Calculated properties

Q: What does r²SCAN give for Mo24AgSi7 (Im-3)?
A: The theoretical density is 9.20 g/cc, the formation energy ΔEcp relative to the most competing phases is 43 meV per atom, the cohesive energy is 5.58 eV per atom and the DOS(EF) is 0.47 per eV per atom.